First-principles data

- C9H17B10NO (space group P-1): r2SCAN+rVV10 number of electrons in occupied 2p states per C atom 2.7, mean energy of the filled carbon 2p states measured from the valence band edge -4.94 eV, number of electrons in occupied 1s states per H atom 0.8, mean energy of the filled hydrogen 1s states measured from the valence band edge -4.45 eV, number of electrons in occupied 2p states per B atom 2.2, mean energy of the filled boron 2p states measured from the valence band edge -3.92 eV